{"compound": "wurtzite-structure AlN with 4.17% of its cation sites occupied by B", "system": "(0001) film at +3% biaxial strain, one quasi-random Al46B2N48 cell, uniform polarization reversal through the layered hexagonal structure", "method": "PBEsol", "remark": "not checked against measurements", "switching barrier [meV per formula unit]": 206.1, "energy of the reversed state relative to the start, with the dopants left in place [meV per formula unit]": 0.0}
{"compound": "polar o-ZrO2 with 3.12% of the cations replaced by Ba and 1.56% of the O sites left vacant as compensation", "system": "(001) film at +2% biaxial strain, one quasi-random Zr31BaO63 cell, lowest unconstrained path found for polarization reversal in 32 formula units", "method": "r2SCAN", "remark": "not checked against measurements; the path passes a structure below both polar states; its saddle is one of uniform reversal", "switching barrier [meV per formula unit]": 17.1}